Computed values

trigonal AlPGeS (P3m1); rev-vdW-DF2; lowest optical phonon at the zone centre (negative if imaginary) 78.41 cm⁻¹
In7P5As2 (I-4m2), +1.5% biaxial strain in the (100) plane; DFT-r2SCAN; theoretical smallest direct gap 0.491 eV
cubic RuIr₇ (Fm3̄m); vdW-DF3-opt1; theoretical band gap 0.00 eV
CuInCr4Se8 (F-43m), spins up-up-down-down; DFT (LDA); net moment 0.00 μB per atom